low-cristobalite SiO<sub>2</sub>(101) (single-silanol coverage: 4.9 nm⁻²), band of the wag of CH2 bonded to two C (mixed with the C-C stretch of CH bonded to two C and Ru; bend of CH bonded to two C and Ru; one mode per cell) at the reacting site before the step O-Ru(EtCp)* + N2H4 → O-Ru(NHNH2)* + EtCpH (earlier: Ru(EtCp)(dmpd) binds at O-H and loses dmpd as Hdmpd; dmpd = 2,4-dimethylpentadienyl), computational cell 1.6 nm² in area / rev-vdW-DF2 (remark: such values missed their lab check in r2SCAN+rVV10) / harm. freq.: 1293 1/cm